1. tetragonal niobium trialuminide (NbAl<sub>3</sub>) [I4/mmm, #139], Au<sub>Nb</sub> center: r2SCAN meta-GGA Au Bader charge -2.20 e, μ(Au) 0 μ_B, V<sub>rel</sub> 2.6 Å³, d<sub>min</sub>(Au-Al) 2.69 Å
2. interstitial Au in amorphous Ti<sub>47</sub>N<sub>33</sub>O<sub>20</sub>, atom relaxed after insertion at the largest voids, unweighted mean over sites: r2SCAN meta-GGA (remark: a learned potential made the glass) atoms-in-molecules (AIM) charge on Au in its relaxed site -0.78 e, V<sub>B</sub>(Au), relaxed site 23.6 Å³, magnetic moment of Au at rest 0 μ_B, shortest interatomic distance from Au after relaxation 2.45 Å